Computed values

thermal ALD of Mo on Mo(110) from Mo(CO)6, then (CH3)2NNH2, doses: 10 Pa for 2 s then 100 Pa for 10 s, with 5 s purges | a mean-field microkinetic model on RPBE//rev-vdW-DF2 (worse than guessing on published processes) (remark: this model missed its lab check; the model has no sink for the precursor's carbon, so any that stays limits growth; saturation is unsure, as dense layers rebuild the surface; unlimited, CVD-like growth from an endless supply of gas, with solid C favoured) | net Mo GPC at 100 °C 220 atoms/nm² | net Mo GPC at 200 °C 1300 atoms/nm² | net Mo GPC at 400 °C 200 atoms/nm²